Computed values

Ag₂MgSiS₄(110) [I4̄, no. 82] (top layer a half layer of AgMg, then S, from the bulk band edges) was studied in hybrid DFT (HSE06), where its valence band maximum below the vacuum level equals 6.90 eV.